DFT results

Formula, Space group, System, Theory, Remark, Result
wet-chemical oxidation of the Si-H bond in a SiH(SiH3)2-H cluster representing silicon by aqueous HO2⁻, -, "without extra explicit H₂O, c(etchant) = 1 mol/L, stepwise oxidation route", ωB97M-V/C-PCM//B3LYP-D4, "this method missed its lab check; with so few waters the separated reactants lie too high, so the etchant seems too reactive", "reactant-complex free energy at 25 °C, referenced to the free reactants 29.1 kJ/mol; free energy of the adduct intermediate relative to the isolated reactants at 25 °C -34.4 kJ/mol; product-complex free energy at 25 °C, referenced to the free reactants -441.4 kJ/mol"
α-quartz SiO2(0001) (9.7 geminal silanols per nm²) with 9.7 OH per nm² replaced by Cl, -, "one impact of a neutral 25 eV Ar atom, incidence ⊥ surface, Cl 1.93 Å off the incident axis at height 0.7 Å, O 0.54 Å off it at depth 1.4 Å, slab T = 0 K, depth from the top host atom (+ below, − above)", r2SCAN molecular dynamics, "the total energy wasn't well conserved; one trajectory, not a mean", projectile kinetic energy Ek at time 39.6 fs 9.57 eV; projectile kinetic energy Ek at time 116.7 fs 1.65 eV; projectile kinetic energy Ek at time 228.9 fs 0.07 eV; projectile kinetic energy Ek at time 354.8 fs 0.18 eV; projectile kinetic energy Ek at time 518.5 fs 0.07 eV
MoN, #62, Cr_Mo defect, RPBE on r2SCAN geometries, "not checked against measurements; the perfect host can distort, which makes this less sure", "defect formation energy of dissolved Cr, chemical potentials fixed by bulk Cr and bulk Mo 0.08 eV"
amorphous In-Zn oxide (In:Zn = 1:5), -, "Zn atom (bonded to 5 O; 3.47 Å from the defect) at interstitial H (charge -1; as H on metal; nearest metals Zn at 1.7 Å, In at 1.9 Å, Zn at 2.7 Å, Zn at 2.8 Å and Zn at 3.0 Å)", HSE06 on r2SCAN geometries, "such values missed their lab check; a learned potential made the glass; usually not the lowest form at this charge; includes a lasting rearrangement of the glass; the sign means little, as η is near 1", nuclear quadrupole coupling constant C_Q of ⁶⁷Zn -12.1 MHz
hexagonal La2O3, -, "Bi_La defect, spin state with total moment 0 μB for defect charge 0 and 1 μB for defect charge -1, metastable form of the defect at charge 0", HISS, "one charge is never the lowest (negative U); the host also self-traps holes; from an extrapolated curve; such barriers missed their lab check, and real ones can be far lower", Marcus activation energy for hole capture by the defect in charge state -1 1.34 eV
bare α-Al2O3(0001), -, "etch step NF3(g) → F (on 1 Al) + NF2 (on 1 O), with the surface's O-Al and O-Al formed (NF3 breaking its N-F bond), 1.37 nm² cell", r2SCAN+rVV10, not checked against measurements; a lower path may exist, ΔE‡ relative to the adsorbed state 0.35 eV; energy of the transition state relative to the isolated reactants -0.25 eV; barrier height for the reverse reaction 1.75 eV; highest overall barrier between any state and a later state on the energy profile 0.35 eV
gas-phase dissociative ionization e⁻ + Cu(nacnac)(PF3) → Cu(nacnac)⁺ + PF3 + 2 e⁻, -, "nacnac: N,N'-dimethyl-2,4-pentanediiminato", r2SCAN-D4//ωB97X-D3(BJ), not checked against measurements, thermochemical threshold at 0 K 8.27 eV
Pt2Si, I4/mmm, "free-standing 1.32 nm thick (101) film, 12 atomic layers, both faces Pt-terminated and cut 0.82 Å above the next Si layer", PBEsol on rescaled r2SCAN geometries, not checked against measurements, per-atom excess energy E_exc vs. bulk (0 K) 0.220 eV per atom; surface excess energy based on nominal area at 0 K 1.51 J/m^2
interstitial Rh in a bond-switching model of normal-density amorphous SiO2, -, "most stable site in each amorphous cell, cell-averaged", DD-PBE0 on r2SCAN geometries, not checked against measurements; the glass is a bond-switching model, ε(3+/2+) − Ev 0.41 eV; ε(2+/1+) − Ev 3.15 eV; ε(1+/0) − Ev 6.70 eV; ε(0/1-) − Ev 8.01 eV
water-induced splitting of the B(OH)2-OSi(OH)3 cluster (borosilicate glass model) at its B-O linkage in aqueous medium, -, "associative pathway in pure water, 4 extra explicit H2O", LC-ωPBE-D3(BJ)/SMD//B3LYP-D4, this method missed its lab check, "reactant-complex free energy at 25 °C, referenced to the free reactants 12.7 kJ/mol; relative Gibbs energy of TS1 (B-O formation, 25 °C, separated reactants taken as zero) 42.2 kJ/mol; G_rel of the 1st intermediate (adduct, T = 25 °C, referenced to separated reactants) 29.0 kJ/mol; Gibbs free energy of the second intermediate (adduct) relative to the separated reactants at 25 °C 48.2 kJ/mol; TS3 free energy relative to infinitely separated reactants (B–O scission with 2 H transfers, T = 25 °C) 52.1 kJ/mol; product-complex free energy at 25 °C, referenced to the free reactants 17.6 kJ/mol"
initially bare rutile-phase GeO2(110) with O replaced by Br (2 Br per O) at an areal density of 1.9 O nm⁻², -, 1.07 nm² surface cell, RPBE//r2SCAN+rVV10, sensitive to the slab's thickness, "change in the vacuum level from the unmodified surface, with potentials aligned deep in the slab -0.14 eV"
baddeleyite (ZrO2), -, "V_O-Hf_Zr pair, charge +2, on the O site with 3 Zr at 2.05 to 2.16 Å, atom: Hf with 6 O at 2.02 to 2.14 Å, part of the defect", PBEsol ΔSCF on r2SCAN geometries, "such values missed their lab check, which had only other elements; the frozen core may make Hf's shifts 10 to 20% too large", Hf 4f XPS chemical shift vs. Hf on the Zr site (q = 0) 0.46 eV
"AlN(0001), with three F for every four top Al atoms", -, "C atom (bonded to O and 2 C; one of 2 alike) of intact adsorbed acetylacetone (enol), coverage 1.00 per nm²", r2SCAN ΔSCF on r2SCAN+rVV10 geometries, "its lab check passed, but had no case like this; the slab has an unscreened polarization field; the slab's own field lowers the top's lines by roughly 0.55 eV against the substrate's; a bond of the surface opens; less sure, as electrons probably drifted into a level that the hole pulls down", "C 1s core ionization energy (relative to the vacuum level of the surface with no adsorbate, calibrated using one experimental peak) 293.71 eV"
amorphous indium gallium oxide with an atomic In:Ga ratio of 1:5, -, "O atom (bonded to 3 Ga; 3.03 Å from the defect) at an O vacancy holding one H (charge +1; as H on metal; the missing O was bonded to 4 Ga; nearest metals Ga at 1.9 Å, Ga at 2.2 Å, Ga at 2.3 Å, Ga at 2.5 Å and Ga at 3.3 Å)", r²SCAN, "not checked against measurements; a learned potential made the glass; without the cell's charged background, about 0.2 eV higher per unit of positive charge; with the core hole its sign may differ", initial-state O 1s core-level binding energy shift relative to the O average in the defect-free film -0.32 eV; initial-state chemical shift of the O 1s XPS binding energy from the same atom's defect-free value 0.17 eV
MgAl2O4 spinel, #227, Ag_Al defect, DD-RSH-CAM, this charge state isn't settled, "d_min(Ag–O), q = -1 2.12 Å; off-center distance of the Ag dopant, charge state -1 0.00 Å; d_min(Ag–O), q = -2 2.29 Å; off-center distance of the Ag dopant, charge state -2 0.03 Å"
amorphous In-Ga oxide (In:Ga = 2:1), -, "O atom (neighbours Ga at 1.98 Å (which has 5 O), In at 2.11 Å (6 O), In at 2.16 Å (6 O), In at 2.19 Å (6 O)), defect-free, quenched sample 5, 1 eV broadening, energy scale calibrated to ZnO's measured peak", r2SCAN with half a core hole, not checked against measurements; a learned potential made the glass, peak absorption cross section at the oxygen K edge (1st peak out of 3) 1.20 Mb; O K-edge absorption cross section at the 2nd of 3 peaks 0.94 Mb; peak absorption cross section σ_peak at the oxygen K edge (3rd peak out of 3) 0.97 Mb